DFT results

optB88-vdW//rev-vdW-DF2 gives SiH2Cl2* → SiHCl2* + H* on Ni/Si-terminated NiSi(111) with 2.6 preadsorbed PF3 per nm² (supercell area of 1.16 nm²) (remark: the same calculation in rev-vdW-DF2 missed its lab check on clean surfaces' barriers; the barrier may be too high, as the path starts above the reactants' lowest state; the layer rearranges into a higher form than its reference, and a lower one may exist; it binds differently on the clean surface) a ΔΔE_TS (covered − clean, each vs. gas phase) of 0.50 eV.
rev-vdW-DF2 gives *RhCl(PF3)2 → *Rh(PF3)2 + *Cl on Rh(211) predosed with chlorine to 5.6 atoms nm⁻² (supercell area of 1.78 nm²) (remark: this method missed its lab check on clean surfaces' barriers; the saddle has no imaginary mode on a rigid slab; the clean surface's value is doubtful) a ΔΔE_TS (covered − clean, each vs. gas phase) of 1.53 eV.
optB88-vdW//rev-vdW-DF2 predicts that the reaction Ir(C2H4)2(acac)* → Ir(C2H4)(acac)* + C2H4* on Ir(211) precovered with 2.2 B per nm² (1.82 nm² cell, acac: acetylacetonate) (remark: the same calculation in rev-vdW-DF2 missed its lab check on clean surfaces' barriers; DFT didn't follow the whole path; the clean surface's value is doubtful) has a ΔΔE_TS (covered − clean, each vs. gas phase) of 0.08 eV.
RPBE//rev-vdW-DF2 gives the Langmuir–Hinshelwood step N2H4* + Br* → NH2NH* + HBr* on the (321) surface of Mo precovered with 6.3 Br per nm² (supercell area of 1.11 nm²) (remark: the layer rearranges into a higher form than its reference, and a lower one may exist; it binds differently on the clean surface) a ΔΔE_TS (covered − clean, each vs. gas phase) of 1.67 eV.
rev-vdW-DF2 gives the reaction HCHO* → HCO* + H* on Ru(0001) precovered with 3.1 Me-amd per nm² (1.59 nm² cell, Me-amd: N,N'-dimethylacetamidinate) (remark: this method missed its lab check on clean surfaces' barriers; the clean surface's cell may differ in width) a ΔΔE_TS (covered − clean, each vs. gas phase) of 0.14 eV.
RPBE//rev-vdW-DF2 gives SiH3CH3* → CH3* + SiH3* on Si-terminated NbSi2(10-12) with 3.9 N(CH3)2 nm⁻² preadsorbed (supercell area of 1.53 nm²) (remark: the surface itself rearranges; the layer rearranges into a higher form than its reference, and a lower one may exist; the clean surface was searched harder than the layer; it binds differently on the clean surface) a ΔΔE_TS (covered − clean, each vs. gas phase) of 1.95 eV.
RPBE//rev-vdW-DF2 gives the reaction Cu(hfac)(cod)* → Cu(hfac)* + cod* on Al-terminated θ-CuAl2(001) precovered with 15.9 Al per nm² (1.83 nm² cell, cod: 1,5-cyclooctadiene, hfac: hexafluoroacetylacetonate) (remark: the saddle has no imaginary mode on a rigid slab; the surface itself rearranges; it binds differently on the clean surface) a ΔΔE_TS (covered − clean, each vs. gas phase) of -0.03 eV.